Calculated properties

compound & symmetry & system & experimental value & theory & remark & result \\
\hline
rhombohedral Li$_2$MgZnN$_2$ & R3m & - & - & r²SCAN & - & heat of formation -0.59 eV/atom \\
GaY2BP4 & Pm & on the lattice of GaIn2BP4 & - & GW (G₀W₀@HSE06) & - & computed direct band gap 0.745 eV \\
SrTaO3 & Imma & - & - & PBEsol & - & electronic density of states near the Fermi level (within about 0.4 eV) 0.234 states/eV per atom \\
hexagonal Ta$_4$SnC$_2$As & P$\bar{6}$m2 & - & - & SOGGA & - & volume per atom 14.6 Å3/atom \\
rhombohedral Ti$_2$CuAl$_3$ & R$\bar{3}$m & - & - & PBEsol & - & total magnetic moment per atom 0.06 μ_B/atom \\
CdPbGe2P4 & I-4 & - & - & MS-B86bl & - & electronic density of states near the Fermi level (within about 0.4 eV) 0.148 states/eV per atom \\
Cs2SnHgBr6 & R-3 & +2.4% biaxial strain in the (0001) plane & - & vdW-DF & - & computed direct band gap 1.467 eV \\
trigonal TeAsBr & P3m1 & - & - & r2SCAN+D3(BJ) & - & volume per atom 28.7 Å3/atom \\
cubic Rb$_3$SeF & Pm$\bar{3}$m & - & - & r²SCAN & - & volume per atom 31.1 Å3/atom \\
rhombohedral BiAlF$_6$ & R$\bar{3}$ & 16 GPa & - & LDA & - & computed energy gap 5.07 eV \\
tetragonal SnGe$_3$Si$_6$ & I$\bar{4}$m2 & - & - & GFN1-xTB (tight binding) & doubtful: the gap is so narrow that the bands may be crossed or inverted & computed direct band gap 0.107 eV \\
tetragonal Ca$_2$MoInN & P4/mmm & - & - & PET-OMat-S (machine-learned potential) & - & volume per atom 20.3 Å3/atom \\
tetragonal CuAl$_2$AsTe$_2$ & I$\bar{4}$m2 & - & - & PET-OMat-S (machine-learned potential) & without LO-TO splitting & highest optical phonon frequency at Γ 353 cm^-1 \\
tetragonal KRbH$_2$I$_4$ & I422 & - & - & r²SCAN & - & one-third of the trace of the high-frequency dielectric tensor 3.244; orientationally averaged refractive index in the long-wavelength limit 1.801; birefringence (n$_e$ − n$_o$) -0.256 \\
IrC & P63/mmc & on the lattice of IrB & - & r²SCAN & - & electronic density of states near the Fermi level (within about 0.2 eV) 0.732 states/eV per atom \\
hexagonal PbAgBi & P6$_3$mc & - & - & HSE06 & - & volume per atom 28.1 Å3/atom \\
monoclinic VP$_2$ & C2/m & uniaxial strain ε = +0.8% along [001] & - & r2SCAN+D3(BJ) & - & volume per atom 13.4 Å3/atom \\
orthorhombic InAl$_2$BAs$_4$ & Amm2 & - & - & r²SCAN & - & density 4.551 g/cm3; average nearest-neighbor distance ⟨d$_{NN}$⟩ 2.300 Å; cell parameter a 3.936 Å; cell parameter along the b axis 7.954 Å; lattice constant c 11.17 Å; average distance from the As site to its first coordination shell 2.385 Å \\
Ti2PdCu & P4/mmm & on the lattice of Sc2PdCu & - & r²SCAN & - & average nearest-neighbor distance ⟨d$_{NN}$⟩ 2.810 Å; average distance from the Ti site to its 8 nearest neighbors 2.829 Å \\
orthorhombic Au$_3$In & Pmmn & +0.75% equibiaxial strain in (001) & - & r²SCAN & doubtful & elastic strain energy 1.072 meV atom⁻¹ \\
tetragonal GaBP$_2$ & P$\bar{4}$m2 & - & - & LDA & - & volume per atom 15.4 Å3/atom \\
triclinic MnCo$_2$S$_4$ & P$\bar{1}$ & - & - & SevenNet-0 (machine-learned potential) & not the ground state & θ$_D$ from the mean sound velocity 369.3 K \\
tetragonal MgGeP$_2$ & P$\bar{4}$m2 & uniaxial strain ε = -0.5% along [100] & unstrained MgGeP2 (sphalerite, F-43m): density 2.92 g/cm³ (298 K, X-ray) & r²SCAN & - & lattice constant c 5.931 Å; density 3.022 g/cm3; average nearest-neighbor distance ⟨d$_{NN}$⟩ 2.391 Å; shortest Mg–neighbor distance in the first coordination shell 2.495 Å; longest Mg bond length in the first coordination shell 2.497 Å; average transverse strain 0.099 % \\
Cd4Al & Immm & on the lattice of Mg4Al & - & LDA & - & electronic density of states near the Fermi level (within about 0.2 eV) 0.346 states/eV per atom \\
rhombohedral MgBe$_2$Zn$_2$Se$_5$ & R3m & - & - & PBEsol & - & lowest ω$_{opt}$(Γ) (< 0 if imaginary) 33.18 cm^-1; one-third of the trace of the high-frequency dielectric tensor 6.305; mean phonon thermal conductivity κ$_{ph}$ at a temperature of 300 K 11.58 W m⁻¹ K⁻¹; lattice thermal conductivity perpendicular to the c axis at room temperature 14.37 W m⁻¹ K⁻¹; average lattice thermal conductivity of the isotopically pure crystal at room temperature 12.44 W m⁻¹ K⁻¹; orientationally averaged refractive index in the long-wavelength limit 2.511 \\
ZnO & P3m1 & -1.2% biaxial strain in the (0001) plane & unstrained ZnO (wurtzite, P63mc): band gap 3.2 eV & r²SCAN & - & computed direct band gap 1.163 eV \\
trigonal MgZn$_2$N$_2$ & P$\bar{3}$m1 & (0001) plane strained biaxially by +2%, remaining dimensions unchanged & - & r²SCAN & - & average nearest-neighbor distance ⟨d$_{NN}$⟩ 2.115 Å; shortest Zn–neighbor distance in the first coordination shell 2.050 Å; longest Zn bond length in the first coordination shell 2.050 Å \\
tetragonal CaMnAs & P4/nmm & - & - & r2SCAN+D3(BJ) & doubtful & VRH shear modulus G 47.76 GPa; E$_{VRH}$ 114.7 GPa; C11 130.0 GPa; C12 40.93 GPa; C13 31.31 GPa; C33 111.1 GPa \\
MoNiAl2 & P4/mmm & - & - & HSE06 & - & volume per atom 13.4 Å3/atom \\
rhombohedral VW$_4$ & R$\bar{3}$m & - & - & vdW-DF & - & electronic density of states near the Fermi level (within about 0.2 eV) 0.436 states/eV per atom \\
rutile SnO$_2$ & P4$_2$/mnm & +2.4% equibiaxial strain in (110) & unstrained SnO2 (rutile, P42/mnm): band gap 3.5 eV & HSE06 & - & computed direct band gap 2.282 eV \\
tetragonal Rh$_4$Co & I4/m & - & - & r²SCAN & - & volume per atom 13.3 Å3/atom \\